- GaAlAs2:Zn (P-4m2, [Zn] = 6.8×10²⁰ cm⁻³, 6.25% of Ga sites), ordered alloy, neutral dopants in a periodic supercell, undoped r2SCAN lattice parameters, without SOC: TASK on r2SCAN geometries (remark: the same calculation in HSE06 missed its lab check) optical effective mass of the undoped host at the same hole concentration in the rigid-band approximation 0.479 m₀, unscreened plasma frequency ħω_p (rigid-band model of the undoped host, same hole density) 1.40 eV
- MoOBr4* → MoOBr3* + Br* on the Si-terminated Mo5Si3(110) surface: harmonic transition-state theory on rev-vdW-DF2 (remark: this method missed its lab check on barriers) log₁₀ of the forward rate constant k_f (s⁻¹) at 200 °C 11.8, log₁₀ of the forward rate constant k_f (s⁻¹) at 300 °C 12.0, log₁₀ of the forward rate constant k_f (s⁻¹) at 400 °C 12.1, log10 of the reverse reaction rate per site in s⁻¹ at unit coverages and 300 °C 1.0, log10 of the reactive sticking coefficient at 300 °C 0.0
- α-cristobalite SiO2(101) surface with 4.9 single silanol groups per nm², band of the Si-O stretch of OH bonded to Hf and Si (one mode per cell) at the reacting site after the step O-HfI3* + H2O → O-HfI2(OH)* + HI (earlier: HfI4 binds at O-H and loses I as HI), simulation cell of 1.6 nm²: r2SCAN+rVV10 (remark: not checked against measurements; the product may have lower forms; less sure, as it couples to atoms that were held) IR intensity per cell from the dynamic dipole normal to the surface 36 km/mol
- CH3OH adsorbed on I-precovered Mo(321) with 5.4 I atoms per nm², A = 1.11 nm²: RPBE//rev-vdW-DF2 (remark: the same calculation in rev-vdW-DF2 missed its lab check on clean surfaces) adsorption energy (negative values indicate binding) 0.42 eV, E_ads − E_ads(clean surface), positive if weaker 0.87 eV
- amorphous Ga-Zn mixed oxide with a molar Ga-to-Zn ratio of 1:1, O atom (bonded to 1 Ga and 2 Zn; 2.43 Å from the defect) at interstitial H (charge -1; as H on metal; nearest metals Zn at 1.6 Å, Zn at 1.8 Å, Ga at 2.9 Å, Zn at 3.2 Å and Zn at 3.3 Å): HSE06 on r2SCAN geometries (remark: such values missed their lab check; a learned potential made the glass; usually not the lowest form at this charge) ¹⁷O C_Q 4.56 MHz
- tantalum(IV) carbide (TaC) (space group Fm-3m), unsupported (111) film with a thickness of 0.64 nm, made, 5 atomic layers, Ta-terminated on both sides, T = 300 K, transport along [1-21]: RPBE on rescaled r2SCAN geometries (remark: not checked against measurements) conductance per unit width in the ballistic limit 6.99 G₀/nm, ballistic conductance per unit cross-sectional area 0.834 ×10¹⁵ S/m², ballistic G/A as a fraction of the bulk value 0.764, ratio of electrical conductivity to that of the bulk for a common constant relaxation time 0.357
- S substituting for O near the interface of amorphous Al2O3 on single-layer MoS2, 3.6 Å from interface 1 in a-Al2O3, coordinated by 3 Al: HISS (remark: one site in one model; shallow levels aren't counted; includes a wider rearrangement of the stack) ground-state charge for an electron chemical potential at the VBM of monolayer MoS2 2 e, stable charge state with the Fermi level at the conduction band minimum of monolayer MoS2 0.00 e
- homogeneous gas-phase protolytic reaction between MoCl3F2 and HF producing MoCl2F3 and HCl: ωB97X-D3(BJ) d(Mo–F) of the new bond in the first product 1.87 angstrom, Mayer bond order (MBO) of the newly formed Mo–F bond in the first product 0.88, Mo Hirshfeld charge (first product) 0.91 e, length of the newly formed H–Cl bond in the second product 1.28 angstrom, MBO of the newly formed H–Cl bond in product 2 0.99
- C (space group Fd-3m), Al on C's site next to B on C's site, charge -1, spin 1/2, about C3v symmetry, nucleus: C with 1 B at 1.54 Å and 3 C at 1.54 Å, 1.54 Å from the atom with the most spin, mean of 3 alike: r2SCAN on HSE06 geometries (remark: in a test radical the isotropic part was over 25% off the all-electron value) isotropic ¹³C hyperfine coupling constant -9.62 MHz, dipolar part of the ¹³C hyperfine interaction, (A∥ − A_iso)/2 2.81 MHz
- Nb (space group Im-3m), Mo on Nb's site: r²SCAN (remark: the same calculation in PBEsol missed its lab check) triply degenerate eigenvalue of the elastic dipole tensor (> 0 for dilatation of the crystal) -3.0 eV
- h-BN (space group P63/mmc), N on B's site next to interstitial H, at the measured lattice, charge 0, Cs symmetry, local vibrational mode: the only one, mainly a stretch of N-H: r²SCAN harmonic wavenumber ν̃ 3608 cm-1, ω_harm (defect H → D) 2640 cm-1, harmonic LVM frequency for ¹⁵N instead of ¹⁴N at one nitrogen located 1.00 Å from the defect hydrogen 3600 cm-1
- surface reaction CH3CNCH2_ads → CH3CNCH_ads + H_ads on CoSi2(110), Co/Si termination: rev-vdW-DF2 (remark: this method missed its lab check) activation energy (E_a) relative to the adsorbed reactant state 0.89 eV
- F-substituted a-Al2O3 (initially bare, 5.4 O nm⁻² replaced, 2 F for each), cell area 1.11 nm²: HSE06//r2SCAN+rVV10 (remark: a rebuilt layer, which a real surface needn't reach; one patch of a glass that a learned potential made; the slab may be too thin) valence band maximum of the slab's upper half relative to vacuum -9.93 eV, lowest unoccupied eigenvalue of the upper half of the slab, aligned to the vacuum level -3.42 eV
- cadmium(II) selenide (CdSe) (space group P63mc), wurtzite, uniaxial tension along [10-10], all other stress components relaxed: r²SCAN elastic modulus E in the small-strain limit 42 GPa
- monoclinic HfO2 (space group P21/c), Ba on Hf's site next to interstitial H, net spin 1 μB at charge -2 and 0 μB at charge -3: HISS (remark: one charge is never the lowest (negative U); the host also self-traps holes; such values missed their lab check) E_em for hole capture at q = -3 (vertical, if radiative) 1.40 eV, E_abs for hole photoemission to the valence band from q = -2 (vertical) 5.37 eV
- alpha-quartz GeO2 (space group P3121), Al on Ge's site, net spin 2 μB at charge +1 and 1 μB at charge 0, in a metastable form at charge 0: DD-r2SCAN ΔQ in the one-dimensional configuration coordinate diagram (+1/0) 2.85 amu^½ Å, max. atomic displacement, +1/0 0.20 angstrom
- Ti(0001) clean surface, reaction N2H4 → NHNH2* + H* (dissociative adsorption), surface supercell of 1.19 nm²: RPBE//r2SCAN+rVV10 (remark: not checked against measurements; its electronic state is in doubt; r2SCAN+rVV10's magnetism here may be an artefact) reaction energy relative to the separated reactants -2.79 eV
- short-circuited W(110)/Pca2_1-Hf0.5Zr0.5O2(001)/W(110) heterostructure, 8 cation layers thick, ordered alloy, bcc W strained to match the film, abrupt interfaces, single domain, polarization relative to cubic fluorite, 1/2 extra F per outermost cation at the top interface, P pointing toward that interface: LDA on r2SCAN+rVV10 geometries (remark: not checked against measurements) Φ_n(top interface) − Φ_n(stoichiometric top interface) 0.12 eV
- the third intermediate in the aqueous cleavage of the Si-N bond of Si(NH2)(OH)2-N(SiH3)2 (a cluster model of silicon nitride) by HO2⁻ (keeping its O-O bond), 3 further explicit waters, etchant at 1 mol/L, associative path; at this point: adduct: B3LYP-D4/C-PCM r(Si–N_leaving) 1.854 angstrom
- the reaction CH3OH* → CH2OH* + H* on Ir(211) precovered with 1.6 (EtCp) per nm², 1.82 nm² cell: optB88-vdW//rev-vdW-DF2 (remark: the same calculation in rev-vdW-DF2 missed its lab check on clean surfaces' barriers; the barrier may be too high, as the path starts above the reactants' lowest state) activation energy (E_a) relative to the adsorbed reactant state 0.58 eV, E_a of the reverse step, with the products adsorbed apart as the reference 1.21 eV
- RuAl(110) / SiO2(0001) α-quartz (O-terminated) coincidence interface containing interstitial C, 1.26 nm² of interface per solute atom, surface cell ratio 10:6, relative rotation 0°, residual SiO2 strain 1.1% / -1%: RPBE (remark: the same calculation in r2SCAN missed its lab check; an idealized interface, with no sites tried inside the SiO2; the partner has distorted; the host has moments that may be an artifact; the interface was relaxed in a higher electronic state; the conductor would break within itself first; the fracture surfaces are metastable; the bare oxygen-rich face may have a lower form) Rice-Wang strengthening energy per solute atom (positive = strengthening, negative = embrittling), solute remaining on the RuAl surface -0.33 eV
- O vacancy holding one H in amorphous In-W oxide (In:W = 14:1), averaged over sites: HSE (remark: a learned potential made the glass; not checked against measurements; only 6 of 12 sites gave a value; in r2SCAN it would probably ionise first at most sites) min. single-hop energy barrier for hydroxyl formation from H bound to metal, charge state +1 1.37 eV
- PF3 on IrSi(011) (axes b < a < c), Si termination, precovered with 16.5 Si per nm², A = 1.57 nm²: r2SCAN+rVV10//rev-vdW-DF2 (remark: the same calculation in rev-vdW-DF2 missed its lab check on clean surfaces) adsorption energy (negative values indicate binding) -0.35 eV
- β-Si3N4(0001) with 6.0 NH2/nm² and 6.0 NH/nm², band of the Si-N stretch of NH2 bonded to Si (mixed with the motion of the slab's own bonds; 5 modes per cell) at the reacting site before the step N-H* + Hf(NEtMe)4 → N-Hf(NEtMe)3* + HNEtMe, simulation cell of 1.5 nm²: GGA-PBEsol (remark: not checked against measurements) IR intensity per cell from the dynamic dipole normal to the surface 81 km/mol
- the reaction WF6* + Al* → WF5* + AlF* on W(110): rev-vdW-DF2 (remark: this method puts whole depositions too far uphill; an adsorbed state has a lower form, perhaps behind a barrier) reaction energy with each species adsorbed separately -2.78 eV
- elemental silicon (Si), Bi(Si)-Te(Si) pair, minimum-energy configuration at every charge state: DD-r2SCAN minimum principal component of the elastic dipole tensor for q = 0 (positive = expansive) 14.3 eV, second-largest principal component of the elastic dipole tensor for charge state 0 (positive if the defect expands the lattice) 14.3 eV, largest eigenvalue of the defect force-dipole tensor at charge 0 (positive when the defect expands the lattice) 18.5 eV
- otherwise adsorbate-free GaN(10-10) surface, reaction GaCl2* → GaCl* + Cl* (decomposition of an adsorbed fragment; the group's Cl moves to a surface N atom that is two bonds from its site, and its Ga atom bonds to a surface Ga atom that is three or more bonds from its site) at two bonded surface atoms (Ga-H and N-GaCl2), surface supercell of 1.32 nm²: transition-state theory on rev-vdW-DF2//r2SCAN+rVV10 (remark: r2SCAN+rVV10 missed its lab check on barriers; a higher saddle may lie on the way; a spin crossing wasn't calculated; the surface rearranged as it relaxed) log10 k (k in s⁻¹) at 700 °C 1.0, log10 k (k in s⁻¹) at 900 °C 3.1, log10 k (k in s⁻¹) at 1100 °C 4.6
- osmium (Os) (space group P63/mmc), vacancy-mediated magnesium diffusion, replacing osmium, with an osmium-site vacancy as its partner: PBEsol on r2SCAN geometries (remark: the same calculation in r2SCAN missed its lab check on differences between solutes) activation energy of diffusion with equilibrium vacancies 6.33 eV, activation energy of diffusion at a fixed vacancy concentration 2.85 eV
- fcc Cu Σ7(321)[-111] symmetric tilt GB with Ru solute, sitting substitutionally on Cu positions, solute excess counted as 4.18 solute atoms per nm²: LDA (remark: the functionals differ on the solute's moment) magnetic moment of the Ru impurity 0.00 Bohr magnetons
- zinc-blende GaAs (space group F-43m), vacancy of Ga next to interstitial H, net spin 1 μB at charge -1 and 0 μB at charge -2: HISS (remark: the carrier changes its orbital on the way; such barriers missed their lab check, and real ones can be far lower) Marcus barrier height for electron trapping at the defect with charge -1 0.47 eV, Marcus barrier for hole capture in charge state -2 0.10 eV
- zinc monoxide (ZnO), Te(O), charge +1, spin 1/2, about C1 symmetry, nucleus: Te with 4 Zn at 2.51 to 2.64 Å, part of the defect and with the most spin: r2SCAN on HSE06 geometries (remark: the isotropic part lacks core polarization; in a test radical the isotropic part was over 25% off the all-electron value) isotropic hyperfine constant a_iso of tellurium-125 425 MHz, anisotropic ¹²⁵Te hyperfine constant b (A∥ = a + 2b) -670 MHz
- platinum dialuminide (PtAl2) (space group Fm-3m), solute Re atoms, chemical potentials bounded by the elemental phases or spontaneous vacancy formation, competing compounds not considered: optB86b-vdW on r2SCAN geometries (remark: the same calculation in r2SCAN missed its lab check; this route is in doubt) activation energy for Al-vacancy-mediated diffusion at equilibrium under Pt-rich conditions, referenced to the most stable site 2.65 eV, Al-rich equilibrium activation enthalpy of diffusion via V_Al, with its most stable site as the zero of energy 6.08 eV